KNbO3(010) [Amm2]/Mg2Sn(111) [Fm-3m] junction, lattice match 3 / r2SCAN+rVV10 with HSE06 band edges / valence offset (film less substrate) -4.03 eV / conduction offset (film less substrate) -0.777 eV
SnSe(010) [Cmcm]/BiOF(001) [P4/nmm] junction / r2SCAN+rVV10 with HSE06 band edges / valence offset (film less substrate) 3.09 eV / conduction offset (film less substrate) -0.625 eV
RuAs2(010) [Pnnm]/InVO4(011) [Cmcm] junction / r2SCAN+rVV10 with HSE06 band edges / valence offset (film less substrate) 2.60 eV / conduction offset (film less substrate) -1.05 eV
R-3m KBiS2(10-11) on P42/mnm SnO2(100) / r2SCAN+rVV10 with HSE06 band edges / valence offset (film less substrate) 2.45 eV / conduction offset (film less substrate) 1.29 eV
MgO2H2(0001) [P-3m1]/Ga2O3(0001) [R-3c] junction / r2SCAN+rVV10 with HSE06 band edges / valence offset (film less substrate) -0.711 eV / conduction offset (film less substrate) 1.20 eV
RbLaSe2(0001) [R-3m]/GaAs(111)A [F-43m] junction, lattice match 3 / r2SCAN+rVV10 with HSE06 band edges / valence offset (film less substrate) 0.640 eV / conduction offset (film less substrate) 2.20 eV
CuGaO2(01-12) [R-3m]/ZnIn2Te4(100) [I-4] junction / r2SCAN+rVV10 with HSE06 band edges / valence offset (film less substrate) 0.309 eV / conduction offset (film less substrate) 1.30 eV
R-3m KPrS2(10-11) on I-42d CuInS2(110) / r2SCAN+rVV10 with HSE06 band edges (remark: 4f levels left out) / valence offset (film less substrate) -0.793 eV / conduction offset (film less substrate) 1.09 eV
R-3 CaSnO3(10-14) on I4/mmm K2HgO2(001), fit 2 / r2SCAN+rVV10 with HSE06 band edges / valence offset (film less substrate) -1.97 eV / conduction offset (film less substrate) -0.458 eV
ZnSe(110) [F-43m]/BaTiO3(100) [P4mm] junction, lattice match 4 / r2SCAN+rVV10 with HSE06 band edges / valence offset (film less substrate) 1.53 eV / conduction offset (film less substrate) 0.583 eV
As2Te3(001) [C2/m]/ZnGeN2(010) [Pna2_1] junction / r2SCAN+rVV10 with HSE06 band edges / valence offset (film less substrate) 1.39 eV / conduction offset (film less substrate) -1.21 eV
MgBr2(0001) [P-3m1]/BaPdS2(110) [Cmcm] junction, lattice match 2 / r2SCAN+rVV10 with HSE06 band edges / valence offset (film less substrate) -3.80 eV / conduction offset (film less substrate) 0.455 eV
Li2Se(110) [Fm-3m]/Ga2O3(100) [C2/m] junction / r2SCAN+rVV10 with HSE06 band edges / valence offset (film less substrate) 2.49 eV / conduction offset (film less substrate) 2.00 eV
BaTiO3(010) [Amm2]/Sr2PdO3(001) [Immm] junction / r2SCAN+rVV10 with HSE06 band edges / valence offset (film less substrate) -2.09 eV / conduction offset (film less substrate) -0.607 eV
Si(111) [Fd-3m]/La2O3(0001) [P-3m1] junction / r2SCAN+rVV10 with HSE06 band edges / valence offset (film less substrate) 3.61 eV / conduction offset (film less substrate) -0.546 eV; vs observed: the interface of Si with La2O3: valence band offset = 3 eV (in size, film, XPS), conduction band offset = 2.3 eV (La2O3's edge is the higher, film, XPS)
CdZnTe2(100) [P-4m2] [zincblende (110)]/AlNbO4(001) [C2/m] junction / r2SCAN+rVV10 with HSE06 band edges / valence offset (film less substrate) 3.52 eV / conduction offset (film less substrate) -0.0680 eV